gas-phase reaction Hf(OMe)4 → Hf(OMe)3 + OMe | a collision-limit estimate on ωB97M-V//PBE0-D3(BJ) (remark: not checked against measurements) | log10 of an upper bound on the high-pressure rate constant in s⁻¹ at 200 °C: -32.2 | log10 of an upper bound on the high-pressure rate constant in s⁻¹ at 300 °C: -22.8 | log10 of an upper bound on the high-pressure rate constant in s⁻¹ at 400 °C: -16.2
gas-phase reaction CrCp2 → CrCp + Cp | a collision-limit estimate on ωB97M-V//PBE0-D3(BJ) (remark: not checked against measurements; a ground state's spin is unsure) | log10 of an upper bound on the high-pressure rate constant in s⁻¹ at 200 °C: -20.8 | log10 of an upper bound on the high-pressure rate constant in s⁻¹ at 300 °C: -13.6 | log10 of an upper bound on the high-pressure rate constant in s⁻¹ at 400 °C: -8.6
gas-phase reaction SnCp2 → SnCp + Cp | a collision-limit estimate on CCSD(T)//PBE0-D3(BJ) (remark: not checked against measurements) | log10 of an upper bound on the high-pressure rate constant in s⁻¹ at 200 °C: -10.1 | log10 of an upper bound on the high-pressure rate constant in s⁻¹ at 300 °C: -4.8 | log10 of an upper bound on the high-pressure rate constant in s⁻¹ at 400 °C: -1.0
gas-phase reaction BCl2(NHEt) → BCl2 + NHEt | a collision-limit estimate on r2SCAN-D4//PBE0-D3(BJ) (remark: not checked against measurements) | log10 of an upper bound on the high-pressure rate constant in s⁻¹ at 200 °C: -36.9 | log10 of an upper bound on the high-pressure rate constant in s⁻¹ at 300 °C: -27.1 | log10 of an upper bound on the high-pressure rate constant in s⁻¹ at 400 °C: -20.2
gas-phase reaction SbH2F → SbH2 + F | a collision-limit estimate on ωB97M-V//PBE0-D3(BJ) (remark: not checked against measurements) | log10 of an upper bound on the high-pressure rate constant in s⁻¹ at 200 °C: -30.0 | log10 of an upper bound on the high-pressure rate constant in s⁻¹ at 300 °C: -21.9 | log10 of an upper bound on the high-pressure rate constant in s⁻¹ at 400 °C: -16.2
gas-phase reaction Te(NMe2)2 → Te(NMe2) + NMe2 | a collision-limit estimate on ωB97M(2)//PBE0-D3(BJ) (remark: not checked against measurements) | log10 of an upper bound on the high-pressure rate constant in s⁻¹ at 200 °C: -0.3 | log10 of an upper bound on the high-pressure rate constant in s⁻¹ at 300 °C: 3.2 | log10 of an upper bound on the high-pressure rate constant in s⁻¹ at 400 °C: 5.7
gas-phase reaction Ni(CO)3(NMe3) → Ni(CO)2(NMe3) + CO | a collision-limit estimate on ωB97M(2)//PBE0-D3(BJ) (remark: not checked against measurements) | log10 of an upper bound on the high-pressure rate constant in s⁻¹ at 200 °C: 3.3 | log10 of an upper bound on the high-pressure rate constant in s⁻¹ at 300 °C: 6.0 | log10 of an upper bound on the high-pressure rate constant in s⁻¹ at 400 °C: 7.9
gas-phase reaction MoCl(OiPr)4 → Mo(OiPr)4 + Cl | a collision-limit estimate on PBE0-D3(BJ) (remark: not checked against measurements; a ground state's spin is unsure) | log10 of an upper bound on the high-pressure rate constant in s⁻¹ at 200 °C: -19.2 | log10 of an upper bound on the high-pressure rate constant in s⁻¹ at 300 °C: -12.8 | log10 of an upper bound on the high-pressure rate constant in s⁻¹ at 400 °C: -8.4
the gas-phase reaction Sn(NH2)(NMe2)3 → Sn(NMe2)3 + NH2 | a collision-limit estimate on CCSD(T)//PBE0-D3(BJ) (remark: not checked against measurements) | log10 of an upper bound on the high-pressure rate constant in s⁻¹ at 200 °C: -14.2 | log10 of an upper bound on the high-pressure rate constant in s⁻¹ at 300 °C: -8.6 | log10 of an upper bound on the high-pressure rate constant in s⁻¹ at 400 °C: -4.6
gas-phase reaction Ag(hfac)(py) → Ag(hfac) + pyridine, hfac: hexafluoroacetylacetonato, py: pyridine | a collision-limit estimate on ωB97M(2)//PBE0-D3(BJ) (remark: not checked against measurements) | log10 of an upper bound on the high-pressure rate constant in s⁻¹ at 200 °C: 4.9 | log10 of an upper bound on the high-pressure rate constant in s⁻¹ at 300 °C: 7.3 | log10 of an upper bound on the high-pressure rate constant in s⁻¹ at 400 °C: 9.0
gas-phase reaction Ge(nPr)4 → Ge(nPr)3 + nPr | a collision-limit estimate on r2SCAN-D4//PBE0-D3(BJ) (remark: not checked against measurements) | log10 of an upper bound on the high-pressure rate constant in s⁻¹ at 200 °C: -11.0 | log10 of an upper bound on the high-pressure rate constant in s⁻¹ at 300 °C: -5.3 | log10 of an upper bound on the high-pressure rate constant in s⁻¹ at 400 °C: -1.3
the gas-phase reaction LaCp2Ph → LaCp2 + Ph | a collision-limit estimate on PBE0-D3(BJ) (remark: not checked against measurements) | log10 of an upper bound on the high-pressure rate constant in s⁻¹ at 200 °C: -16.2 | log10 of an upper bound on the high-pressure rate constant in s⁻¹ at 300 °C: -10.1 | log10 of an upper bound on the high-pressure rate constant in s⁻¹ at 400 °C: -5.9
gas-phase reaction AlMe2(O2CH) → AlMe2 + O2CH | a collision-limit estimate on ωB97M-V//PBE0-D3(BJ) (remark: not checked against measurements) | log10 of an upper bound on the high-pressure rate constant in s⁻¹ at 200 °C: -46.1 | log10 of an upper bound on the high-pressure rate constant in s⁻¹ at 300 °C: -34.6 | log10 of an upper bound on the high-pressure rate constant in s⁻¹ at 400 °C: -26.6
gas-phase reaction InMe2Cl → InMeCl + Me | a collision-limit estimate on ωB97M-V//PBE0-D3(BJ) (remark: not checked against measurements) | log10 of an upper bound on the high-pressure rate constant in s⁻¹ at 200 °C: -11.1 | log10 of an upper bound on the high-pressure rate constant in s⁻¹ at 300 °C: -6.0 | log10 of an upper bound on the high-pressure rate constant in s⁻¹ at 400 °C: -2.3
gas-phase reaction Fe(mmp)2 → Fe(mmp) + mmp, mmp: 1-methoxy-2-methyl-2-propoxo | a collision-limit estimate on PBE0-D3(BJ) (remark: not checked against measurements) | log10 of an upper bound on the high-pressure rate constant in s⁻¹ at 200 °C: -25.9 | log10 of an upper bound on the high-pressure rate constant in s⁻¹ at 300 °C: -17.7 | log10 of an upper bound on the high-pressure rate constant in s⁻¹ at 400 °C: -12.0
the gas-phase reaction SnMe2(OMe)2 → SnMe2(OMe) + OMe | a collision-limit estimate on ωB97M(2)//PBE0-D3(BJ) (remark: not checked against measurements) | log10 of an upper bound on the high-pressure rate constant in s⁻¹ at 200 °C: -18.8 | log10 of an upper bound on the high-pressure rate constant in s⁻¹ at 300 °C: -12.2 | log10 of an upper bound on the high-pressure rate constant in s⁻¹ at 400 °C: -7.5